{"compound": "low-density amorphous structure of InGaZnO4 at 5.53 grams per cubic centimetre", "system": "O atom (bonded to 2 Ga and 1 Zn; to 1 In, 2 Ga and 1 Zn without the defect; 2.96 Å from the defect) at interstitial H (charge -1; as a hydroxyl; nearest metals Zn at 2.4 Å, Zn at 2.5 Å, Zn at 2.6 Å, In at 3.3 Å and Ga at 3.4 Å)", "method": "LAK on r²SCAN geometries", "remark": "such values missed their lab check; a learned potential made the glass; it may ionize in a larger cell; metals trap two of the electrons, and in HSE06 such forms are almost never as stable as charge +1; includes a lasting rearrangement of the glass", "¹⁷O quadrupolar coupling constant C_Q [MHz]": 5.36}